First-principles data

[transition-state theory on rev-vdW-DF2//r²SCAN+rVV10] amine-functionalized monoclinic HfO2(001) bearing 3.8 bridging NH2 and 3.8 bridging OH groups per square nanometer, reaction N-H* + HfCl4 → N-HfCl3* + HCl, in-plane cell area 1.06 nm², pressure of the gas 10 Pa (remark: this method missed its lab check on sticking probabilities; the slab has a lower form; with estimated vibrations): log10 of the site-normalised net rate (s⁻¹) at 150 °C, parallel reactions not considered = -3.1, log10 of the site-normalised net rate (s⁻¹) at 250 °C, parallel reactions not considered = -0.1, log10 of the site-normalised net rate (s⁻¹) at 350 °C, parallel reactions not considered = 2.0, log10 of the site-normalised net rate (s⁻¹) at 450 °C, parallel reactions not considered = 2.8